First-principles data

Calculations on Sc2ReSi2 (P4/mbm) with r2SCAN yield a Sc 3d PDOS per atom integrated over occupied states of 1.9, a centroid of the occupied Sc 3d PDOS (E_F = 0) of -2.14 eV, a Re 5d PDOS per atom integrated over occupied states of 6.2, a centroid of the occupied Re 5d PDOS (E_F = 0) of -1.99 eV, a Si 3p PDOS per atom integrated over occupied states of 3.1 and a centroid of the occupied Si 3p PDOS (E_F = 0) of -3.21 eV.
With r2SCAN+rVV10, we obtain for C16H12N4O2S (P-1) an average volume per atom of 10.0 Å3/atom.